First-principles data

Crystal & Symmetry & Case & Theory & Remark & Result \\
\hline
Ni3Si & Pm-3m & Pd on Ni's site & RPBE on r2SCAN geometries & not checked against measurements & dissolution energy of Pd with elemental bulk Pd and Ni as reference states 0.39 eV \\
vitreous SnO2 & - & one Ne atom, site of lowest insertion energy in one supercell, nearest atom of the unperturbed glass 1.49 Å from its center, tightest contact Ne–O 2.38 Å & r2SCAN+rVV10 & not checked against measurements; a learned potential made the glass; bonds of the glass change & insertion energy (from the gas phase, negative when bound) 0.54 eV; solution-energy zero-point correction ΔE_ZPE 0.04 eV \\
In-substituted perovskite CaTiO3 (1 In_Ti + 1 H_i per 8 f.u.) & - & zero-stress geometry in P1, lowest-energy atomic arrangement found, axes chosen so that apc ≤ bpc ≤ cpc & PBEsol on r2SCAN+rVV10 geometries & this method missed its lab check & optical dielectric constant ε_opt (E ∥ a) 5.63; b-axis optical permittivity 5.52; cc component of the high-frequency dielectric tensor ε∞ 5.50 \\
initially bare ZrN(100), after adsorbing 4.8 H per nm² & - & reaction H(g) → H(surface), 0.84 nm² cell & rev-vdW-DF2//r2SCAN+rVV10 & not checked against measurements; a rebuilt layer, which a real surface needn't reach & mean reaction energy between zero coverage and this coverage -2.42 eV \\
the reaction HCOOH* → COOH* + H* on Rh(111) precovered with 3.0 CH2CHCH2 per nm² & - & 1.01 nm² cell & harmonic transition-state theory on r2SCAN+rVV10//rev-vdW-DF2 & the same calculation in rev-vdW-DF2 missed its lab check on clean surfaces' barriers; the slab's lower magnetic state isn't used & log10(kf/s⁻¹) at 200 °C 10.2; log10(kf/s⁻¹) at 300 °C 10.7; log10(kf/s⁻¹) at 400 °C 11.0 \\
amorphous In-Ga-Zn oxide (In:Ga:Zn = 2:3:1) & - & In atom (bonded to 6 O; 3.63 Å from the defect) at an O vacancy (charge +2; the missing O was bonded to 2 In and 1 Ga; nearest metals In at 2.1 Å, In at 2.4 Å, Ga at 2.8 Å, Ga at 3.1 Å and Zn at 3.3 Å) & DFT-r2SCAN & such values missed their lab check, which had only other elements; a learned potential made the glass; includes a lasting rearrangement of the glass & ¹¹⁵In quadrupolar coupling constant C_Q 316 MHz; electric-field-gradient (EFG) asymmetry η 0.70 \\
MgZnSe2 & P-4m2, tetragonal & Mo at the Mg position, ordered alloy & r2SCAN+rVV10 & - & QTAIM charge of the Mo atom with the defect in the +2 charge state 1.30 e; QTAIM charge of the Mo atom with the defect in the +1 charge state 1.17 e; QTAIM charge of the Mo atom with the defect in the -1 charge state 0.66 e \\
aqueous-phase reaction of HF and H3O⁺ with the Si cluster model SiH2(OH)-SiH3 that breaks the Si–Si bond & - & microsolvated by 3 additional H2O, c(preassociated etchant) = 1 mol/L, associative path & B3LYP-D4/C-PCM & this method missed its lab check & free energy rise between the two structures that determine the ωB97M-V barrier (25 °C) 123.6 kJ/mol \\
zinc-blende SiGe & F-43m & B on Si's site next to interstitial F, an ordered alloy, charge -1, spin 1/2, about C3v symmetry, nucleus: Si with 4 Ge at 2.39 to 2.40 Å, 5.55 Å from the atom with the most spin, mean of 3 alike & DD-PBE0 on HSE06 geometries & this charge is never the stable one; probably depends on the cell's size & Voronoi spin population of the atom 0.024 electrons \\
rutile titanium dioxide & - & Y at the Ti position, μ_tot(q = 0) = 1 μB, μ_tot(q = -1) = 0 μB & DFT-HSE06 & depends on the cell's size; from an extrapolated curve; such barriers missed their lab check, and real ones can be far lower & nonradiative electron capture barrier in the Marcus approximation, charge state 0 before capture 0.66 eV \\
gas-phase dissociative ionization e⁻ + Hf(NMe2)2(NEtMe) → Hf(NMe2)(NEtMe) + NMe2⁺ (rearranged) + 2 e⁻ & - & - & r2SCAN-D4//ωB97X-D3(BJ) & not checked against measurements & 0 K thermochemical threshold energy 10.05 eV \\
clean (110) facet of RuO2 & - & ordered monolayer of the phosphonic acid C4H11O3P (R-PO(OH)2 → RPO3H* + H*, R = butyl, H* on a surface anion), 2-molecule cell, 5.1 molecules/nm² & BEEF-vdW on rev-vdW-DF2 geometries & not checked against measurements; r2SCAN+rVV10's magnetism here may be an artefact; not every molecule is bonded to the surface; a proton has passed between the heads, so the equation gives their average form; without spin, though the layer may be magnetic & grafting energy per molecule from the vapour onto the ungrafted surface (favourable when negative) -2.01 eV \\